HfNi2As2 (space group P-3m1), neutral Hf vacancy, 30-atom cell, from the pure elements by OFR2 (remark: doubtful: it includes the strain energy of another functional's geometry) -> defect formation enthalpy ΔHf 3.1 eV
In7AsSb6 (space group #119), neutral indium monovacancy (site 2 of 4), 28-site supercell, all Δμ = 0 relative to the elemental phases by r2SCAN+SOC (remark: doubtful: it includes the strain energy of another functional's geometry) -> defect formation enthalpy ΔHf 2.9 eV
Ta5NbMo6 (space group #71), neutral niobium antisite on the tantalum site (site 2 of 3), 24-site supercell, all Δμ = 0 relative to the elemental phases by r2SCAN+SOC (remark: doubtful: it includes the strain energy of another functional's geometry) -> defect formation enthalpy ΔHf 0.1 eV
GaAl2N3 (space group C2/m), neutral Ga-on-Al antisite (site 2 of 2), 48-atom cell, from the pure elements by HSE06 hybrid DFT -> defect formation enthalpy ΔHf 2.6 eV
CaCoTeO6 (space group P312), neutral Li interstitial, 27-atom cell, from the pure elements by optB88-vdW (remark: doubtful: it includes the strain energy of another functional's geometry) -> defect formation enthalpy ΔHf -3.9 eV
TiNb3 (space group #225), neutral titanium antisite on the niobium site (next to 8 Nb), 32-atom cell, Ti-rich growth conditions by r2SCAN+SOC -> defect formation enthalpy ΔHf 0.2 eV
Zr2N (space group #164), neutral hydrogen interstitial, 27-atom cell, N-rich growth conditions by HSE06 hybrid DFT (remark: doubtful: it includes the strain energy of another functional's geometry) -> defect formation enthalpy ΔHf -1.3 eV
PdAu9Ag2 (space group #123), neutral gold monovacancy (site 3 of 4), 24-site supercell, all Δμ = 0 relative to the elemental phases by r2SCAN+SOC (remark: doubtful: it includes the strain energy of another functional's geometry) -> defect formation enthalpy ΔHf 0.7 eV
CaLa2Zn (space group #71), neutral lanthanum antisite on the zinc site, 36-site supercell, all Δμ = 0 relative to the elemental phases by HSE06 hybrid DFT (remark: doubtful: it includes the strain energy of another functional's geometry) -> defect formation enthalpy ΔHf 1.7 eV
Ba2YHfO6 (space group #225), neutral barium monovacancy, 40-site supercell, all Δμ = 0 relative to the elemental phases by vdW-DF2 (remark: doubtful: it includes the strain energy of another functional's geometry) -> defect formation enthalpy ΔHf 8.4 eV
ScTi2Ga4 (space group #139), neutral gallium antisite on the scandium site, 28-site supercell, all Δμ = 0 relative to the elemental phases by GGA-PBEsol -> defect formation enthalpy ΔHf 2.6 eV
CaBi2ZrO6 (space group R3), neutral O vacancy (4-fold site), 30-atom cell, from the pure elements by DFT-LDA (remark: doubtful: it includes the strain energy of another functional's geometry) -> defect formation enthalpy ΔHf 4.2 eV
HgCr2O4 (space group I41/amd), neutral H interstitial, 28-atom cell, from the pure elements by DFT-LDA (remark: doubtful: it includes the strain energy of another functional's geometry) -> defect formation enthalpy ΔHf 0.6 eV
Sc2IrO6 (space group #136), neutral scandium antisite on the iridium site, 36-site supercell, all Δμ = 0 relative to the elemental phases by r2SCAN meta-GGA -> defect formation enthalpy ΔHf -4.8 eV
MnSn2SbO8 (space group #65), neutral tin monovacancy, 24-site supercell, all Δμ = 0 relative to the elemental phases by HSE06 hybrid DFT (remark: doubtful: it includes the strain energy of another functional's geometry) -> defect formation enthalpy ΔHf 11.2 eV
copper germanium telluride (Cu2GeTe3) (space group #9), neutral tellurium monovacancy (site 3 of 3), 36-site supercell, all Δμ = 0 relative to the elemental phases by HSE06 hybrid DFT (remark: doubtful: it includes the strain energy of another functional's geometry) -> defect formation enthalpy ΔHf 1.3 eV
GeSi5 (space group #146), neutral germanium monovacancy (site 2 of 2), 48-atom cell, Si-rich growth conditions by DFT-LDA (remark: doubtful: it includes the strain energy of another functional's geometry) -> defect formation enthalpy ΔHf 3.6 eV
BaSrHgSn (space group #216), neutral mercury monovacancy, 32-site supercell, all Δμ = 0 relative to the elemental phases by HSE06 hybrid DFT (remark: doubtful: it includes the strain energy of another functional's geometry) -> defect formation enthalpy ΔHf 0.7 eV
MgScNi4 (space group #216), neutral nickel monovacancy, 24-site supercell, all Δμ = 0 relative to the elemental phases by MS1 (remark: doubtful: it includes the strain energy of another functional's geometry) -> defect formation enthalpy ΔHf 2.0 eV
Hf2S3Te, neutral hafnium monovacancy (4-fold site) in a sheet, 36-site supercell, all Δμ = 0 relative to the elemental phases by PET-OMat-S (machine-learned potential) -> defect formation enthalpy ΔHf 5.3 eV
Y3CuGa2Al3 (space group #157), neutral aluminum monovacancy, 27-site supercell, all Δμ = 0 relative to the elemental phases by HSE06 hybrid DFT (remark: doubtful: it includes the strain energy of another functional's geometry) -> defect formation enthalpy ΔHf 1.8 eV
NbW3 (space group #225), neutral niobium monovacancy, 32-atom cell, W-rich growth conditions by r2SCAN meta-GGA -> defect formation enthalpy ΔHf 4.3 eV
NaAuPbSe2 (space group P-1), neutral Se interstitial, 30-atom cell, from the pure elements by SevenNet-l3i5 (machine-learned potential) -> defect formation enthalpy ΔHf 0.8 eV
RuSn (space group #221), neutral hydrogen interstitial, 32-atom cell, Sn-rich growth conditions by r2SCAN meta-GGA -> defect formation enthalpy ΔHf 1.2 eV